Calculated properties

| crystal | space group | system | theory | remark | result |
|---|---|---|---|---|---|
| Y2Ir6B | Fm-3m | - | DFT-PBEsol | - | density of electronic states g(E) within roughly 0.2 eV on either side of the Fermi level 0.452 states/eV per atom |
| monoclinic Zn8HgMgSe6Te4 | C2 | - | PET-OMat-S (machine-learned potential) | - | mean atomic volume 27.0 Å^3/atom |
| Cu2Al5 | I4/mmm | -2.25% biaxial strain in the (100) plane, other dimensions held | v2-sregTM | - | theoretical energy band gap 0.00 eV |
| LaGaWO6 | P312 | - | DFT-r2SCAN | - | mean atomic volume 13.3 Å^3/atom |
| hexagonal SnKAs | P63mc | (10-10) biaxial strain, ε = -2% | SCAN | - | hole conductivity effective mass (directional harmonic mean) 0.325 m₀; strain energy 4.899 meV/atom; ⟨σ_∥⟩ (tension positive) -1.244 GPa |
| tetragonal Zn2PbMg2Te5 | I-4m2 | at the lattice parameters of Mg2CdZn2Te5 | DFT-HSE06 | - | theoretical energy band gap 1.69 eV |
| Cu4In2Al2S6TeSe | P1 | at 1 GPa | DFT-r2SCAN | - | electron effective mass m* 0.18 m₀ |
| trigonal ZnSnSe2 | P3m1 | under 2 GPa | r2SCAN+D3(BJ) | - | theoretical energy band gap 0.41 eV |
| MgCdSn2O4 | Cmmm | on the lattice of MgCdZn2O4 | vdW-DF-cx | - | density of electronic states g(E) within roughly 0.2 eV on either side of the Fermi level 0.261 states/eV per atom |
| tetragonal InPt4Sc5 | P4/mmm | - | DFT-PBEsol | - | heat of formation -1.06 eV per atom |
| orthorhombic Cu4AgPt3 | Pmm2 | uniaxially strained by -2% along [010] | PET-MAD-S 1.6 (machine-learned potential) | - | mean atomic volume 13.8 Å^3/atom |
| rhombohedral Ga2Y2Se | R-3m | (0001) biaxial strain, ε = -1.5% | DFT-r2SCAN | - | density of electronic states g(E) within roughly 0.2 eV on either side of the Fermi level 0.208 states/eV per atom; strain energy 6.130 meV/atom; ⟨σ_∥⟩ (tension positive) -2.911 GPa |
| tetragonal Ag5Au4 | I4/mmm | - | EAM (force field) | - | mean atomic volume 16.9 Å^3/atom |
| tetragonal YGeTaO6 | P42nm | at the lattice parameters of ScGeTaO6 | revPBE0 | - | theoretical direct gap E_g,dir 5.252 eV |
| tetragonal CuIr6Fe | P4/mmm | - | DFT-PBEsol | - | net magnetization 0.36 Bohr magnetons per atom |
| VTe | Cmcm | +1% biaxial strain in the (001) plane | DFT-PBEsol | - | net magnetization 0.00 Bohr magnetons per atom |
| trigonal Pt4NbSe8Te2 | P3m1 | under 2 GPa | r2SCAN+D3(BJ) | - | mean atomic volume 21.2 Å^3/atom |
| tetragonal Mo2Ir2Si3Ge | P4mm | - | DFT-HSE06 | - | density of electronic states g(E) within roughly 0.2 eV on either side of the Fermi level 0.456 states/eV per atom |
| tetragonal Ag3ZnCu2Gd6 | I4mm | - | DFT-HSE06 | - | net magnetization 3.68 Bohr magnetons per atom |
| orthorhombic TaY3O7 | Cmcm | (010) biaxial strain, ε = -2% | DFT-r2SCAN | - | maximum first-shell Ta–neighbour separation r_max 1.973 Å; strain component in the direction normal to (010) 1.417 % |
| trigonal USb2O6 | P-3m1 | - | DFT-r2SCAN | - | density 8.063 g/cm³; nearest-neighbor distance averaged over all atoms 2.125 Å; lattice constant a 3.855 Å; length of lattice vector c 9.243 Å; average nearest-neighbor distance at the 7-coordinate Sb site 2.381 Å |
| orthorhombic IrZrSi | Pnma | - | DFT-PBEsol | - | mean atomic volume 15.8 Å^3/atom |
| trigonal InGa2PAs2 | P3m1 | (0001) biaxial strain, ε = +1.5% | DFT-HSE06 | - | mean atomic volume 24.4 Å^3/atom |
| orthorhombic Hg2MgSSe2 | Cmc21 | - | DFT-PBEsol | - | minimum optical phonon frequency ω_min at the Γ point (imaginary modes negative) 24.06 cm⁻¹ |
| trigonal Tl2PdF6 | P-3m1 | - | DFT-PBEsol | - | electron effective mass m* 2.74 m₀ |
| monoclinic C6H4BCl3N2Se | C2/m | under 4.5 GPa | HSE06+D3(BJ) | - | theoretical energy band gap 2.00 eV |
| rhombohedral SnZn2GeO6 | R3 | - | DFT-r2SCAN | - | theoretical energy band gap 2.13 eV |
| Hf4MgN2Se | P-6m2 | - | SevenNet-0 (machine-learned potential) | without LO-TO splitting | highest optical phonon frequency at Γ 394 cm⁻¹ |
| rhombohedral AlRu4Hf3 | R-3m | - | DFT-HSE06 | - | mean atomic volume 15.9 Å^3/atom |
| tetragonal Ni3FeMn2 | P4/mmm | - | MEAM (force field) | without LO-TO splitting | highest optical phonon frequency at Γ 270 cm⁻¹ |
| rhombohedral LaCsOTe | R3m | - | DFT-HSE06 | - | mean atomic volume 30.2 Å^3/atom |
| Mo3Cd | Pm-3n | - | DFT-PBEsol | - | ν (Hill average) 0.350; longitudinal sound velocity v_l (polycrystalline) 5.636 km s⁻¹; v_t (polycrystal) 2.706 km s⁻¹; Debye temperature (elastic) 359.9 K |